{"compound": "monoclinic HfO2", "space_group": "P21/c", "system": "Cr on Hf's site, charge +1, spin 1/2, about C1 symmetry, nucleus: O with 1 Cr at 1.64 Å and 2 Hf at 2.40 to 2.52 Å, 1.64 Å from the atom with the most spin", "method": "DFT-HSE06", "PAW-sphere p spin population of the atom [electrons]": -0.153}